First-principles data

We ran DFT (PBEsol) on the band of the Ru-C stretch of CH bonded to two C and Ru (one mode per cell) at the reacting site before the step O-Ru(C5H5)* + H2O + H2O → O-Ru(OH)* + CpH + H2O (earlier: RuCp2 binds at O-H and loses Cp as CpH) on hydroxylated (101) face of α-cristobalite SiO₂ with 4.9 OH nm⁻² present as single silanols (supercell cross-section 1.6 nm²) (remark: not checked against measurements; less sure, as it couples to atoms that were held) and found that its infrared band strength per cell for out-of-plane polarisation is 0.1 km/mol.